When MoNi2Al3 in No. 123 is calculated with PBEsol (remark: without LO-TO splitting), the top optical phonon is 353 cm-1.